Computed values

r2SCAN gives Ca4H3F5 [Pm, monoclinic] an alloy formation enthalpy from the Pnma parent compounds CaF2 and CaH2 of 20.64 meV/atom.